Simulation summary

Crystal  Symmetry  System  experiment  Method  Remark  Result
orthorhombic TaNbP2  Pmm2, No. 25  -  -  DFT-LDA  doubtful  average Fermi velocity 3.351 10⁵ m/s
cubic BaF2  -  -1% biaxial strain in the (110) plane  unstrained BaF2 (fluorite, Fm-3m): static permittivity = 7.32 (298 K)  DFT (PBE)  -  ε_s 8
monoclinic InGaTe2  Pm, No. 6  -  -  PBE+D3  doubtful: the gap is so narrow that the bands may be crossed or inverted  calculated electronic band gap 0.1 eV
monoclinic In2Al3BN6  Cm, No. 8  on the lattice of Ga2Al3BN6  -  r2SCAN meta-GGA  -  calculated electronic band gap 2.5 eV
6H-CdI2  P-3m1, No. 164  +1.5% biaxial strain in the (0001) plane  -  PET-OMAD-S+D3(BJ) (machine-learned potential)  -  min. optical phonon freq. at Γ (imag. as negative) 18.60 cm-1
rhombohedral Ni4GeSi3  R3, No. 146  -  -  DFT (PBEsol)  -  mass density 7.044 g/cc; average nearest-neighbour interatomic distance 2.361 angstrom; unit cell dimension a 6.363 angstrom; lattice parameter c 7.899 angstrom; average distance from the Ni site to its 13 nearest neighbors 2.588 angstrom
tetragonal CoNiAl2  P4/mmm, No. 123  +1.2% biaxial strain in the (100) plane  -  DFT (PBEsol)  -  min. optical phonon freq. at Γ (imag. as negative) 179.9 cm-1
LiFePO4  R-3  +3% biaxial strain in the (0001) plane  -  LDA+U  not the ground state  calculated electronic band gap 0.0 eV
cubic Y3AlN4  P-43m, No. 215  -  -  DFT (PBEsol)  doubtful  ε_s 12
rhombohedral Ag2Cu2Al  R3m, No. 160  +1.2% uniaxial strain along [0001]  -  BLYP  doubtful: the k-mesh, or the interpolation on it, may be too coarse  electronic density of states near the Fermi level (within about 0.2 eV) 0.286 states/eV per atom
AlS  -  nanosheet, on the lattice of AlSe  -  HSE06@PBE  -  calculated min. direct gap 3.404 eV
Ni2Ge  P63/mmc  at 5 GPa  -  r2SCAN meta-GGA  -  ΔV/V_0 -2.381 %